{"formula": "NiRu2IrAl4", "sg": "R-3m", "xc": "r2SCAN", "unscreened plasma energy of free electrons [eV]": 5.04, "least unscreened plasma energy over polarisations [eV]": 4.95, "lowest plasmon [eV]": 21.90, "sunlight absorbed by an opaque piece [%]": 47, "daylight through a 10 nm film [%]": 30, "width of hyperbolic range [eV]": 0.00}